First-principles data

At the r²SCAN+rVV10 level, the reaction Si-O + HF → Si-F + H-O of one molecule with one Si-O bond in amorphous SiOₓ with x = 1.75 (modelled as Si40O70) (at one 1.63 Å bond picked as typical, with the attacked Si bonded to 3 O and 1 Si, and the leaving O to 2 Si at an angle of 147° to the bond) (remark: this method missed its lab check on reaction energies; the glass is a bond-switching model; the attacked bond doesn't fully break) shows a reaction energy (from the free gas and the empty glass, negative if favourable) of 0.55 eV.
At the r²SCAN+rVV10//rev-vdW-DF2 level, Zn(C2H5)2_ads + MoF6_ads → Zn(C2H5)2F_ads + MoF5_ads over Mo(110) (remark: this method puts whole depositions too far uphill; an adsorbed state has a lower form, perhaps behind a barrier; a bond is so stretched that an adsorbate may be little more than its pieces) shows a reaction energy (each species adsorbed separately) of -1.71 eV.
At the r²SCAN+rVV10 level, the reaction Ga-O + H2 → Ga-H + H-O of one molecule with one Ga-O bond in amorphous InGaZnO4 (at one 1.86 Å bond picked as typical, with the attacked Ga bonded to 4 O, and the leaving O to 2 Ga, 1 Zn and 1 In at angles of 83°, 98° and 116° to the bond) (remark: this method missed its lab check on reaction energies; a learned potential made the glass; other bonds change too; the search is unsure in glasses with a metal; reducing the cations instead may be far more favourable; the attacked bond doesn't fully break) shows a reaction energy (from the free gas and the empty glass, negative if favourable) of 0.60 eV.
According to RPBE//r²SCAN+rVV10, the etch step HBr(g) → Br (on 1 Ti) + H (on 1 C) (HBr breaking its H-Br bond) on clean TiC(100) surface (1.21 nm² cell) (remark: not checked against measurements) has a reaction energy (from the separated reactants to the product) of -0.74 eV.